1. TiVO3 (R3c): LAK (remark: doubtful: it includes the strain energy of another functional's geometry) formation energy -3.07 eV/atom
2. fluorite-type PbF2: GLLB-SC mean electron effective mass 0.74 m_e
3. MnPSe3 (R-3): LDA+SOC net magnetic moment 0.00 μB/atom
4. InGa2AlO6 (#146), R3 order with 77% unlike pairs: DFT-PBEsol (remark: doubtful: it includes the strain energy of another functional's geometry) energy relative to the R3 order with 54% unlike pairs 12.69 meV/atom